Simulation summary

Crystal & Case & Method & Remark & Bader charge of the molecule [e] & Longest bond length in the molecule [Å] & Largest displacement of an atom of the glass [Å] & Strain energy of the glass [eV] \\
\hline
amorphous SiO2 & one H2O molecule, at one cell's bottleneck, in a ring of 8 Si and 8 O atoms, centred 2.16 Å from the nearest atom of the undisturbed glass, closest contact H to O 2.00 Å, at the transition state & r2SCAN+rVV10 & a learned potential made the glass & 0.00 & 0.965 & 0.43 & 0.46 \\